Simulation summary

[r2SCAN] Cu2Au3Zn4 (space group No. 12): unscreened Drude plasma frequency ħω_p = 7.89 eV, lowest principal unscreened plasma frequency = 7.57 eV, −ε′/ε″ (633 nm) = 1.1, solar absorptance at zero transmittance = 21 %, light transmittance τv of a 10 nm layer = 29 %, hyperbolic window width = 0.00 eV
[r2SCAN] Ti3WIr2 (space group P4/mmm): Fermi-level DOS projected onto Ti 3d orbitals (per eV per Ti atom) = 0.48, Fermi-level DOS projected onto W 5d orbitals (per eV per W atom) = 0.61, Fermi-level DOS projected onto Ir 5d orbitals (per eV per Ir atom) = 0.58